Computed values

orthorhombic tridymite (SiO2) [C2221], (110) surface, 13.1 Å film by DFT (PBEsol) => ionization energy 6.97 eV; vs measured: SiO2 (amorphous): ionisation energy = 9.4 eV
Hg3AsSe3SI [P63mc], sheet, 3 layers by PBE+D3(BJ) => cleavage energy 0.46 J/m2
(11-20)-oriented CSi3 surface [R3m], thickness t = 5.0 Å by DFT (PBEsol) => density of states within about 0.2 eV of the Fermi level 0.355 states/eV per atom
AlBP2 [P-4m2] by DFT (r2SCAN) => theoretical band gap 0.96 eV